[DFT (PBEsol)] FeCoPt (I4mm), (100) surface, 6.7 Å film: work function Φ = 4.62 eV
[DFT (PBEsol)] orthorhombic Ni3Al (Pmmn), (100) surface plane, 4.0 Å film: work function Φ = 4.96 eV
[r2SCAN meta-GGA] Co2Pt2NiAl, film with its surfaces parallel to the (010) planes, about 7 Å thick (on the ordered crystal's own axes): work function Φ = 4.83 eV
[DFT (PBEsol)] rhombohedral Mn3Sn2 (R-3m), (10-11) surface plane, 4.5 Å film (remark: not the ground state; doubtful): work function Φ = 4.54 eV
[r2SCAN meta-GGA] tetragonal Ti6C2N (P42/mnm), (100) surface plane, 9.9 Å film: work function Φ = 2.96 eV
[r2SCAN meta-GGA] ordered W0.5Mo0.5, film with its surfaces parallel to the (111) planes, about 7 Å thick: work function Φ = 4.25 eV
[r2SCAN+rVV10] monoclinic Ru2Ir3Co2 (C2/m), (100) surface plane, 4.3 Å film: work function Φ = 4.74 eV
[r2SCAN meta-GGA] trigonal Ca2Pd4InSn (P-3m1), (10-10) surface plane, 11.8 Å film: work function Φ = 3.37 eV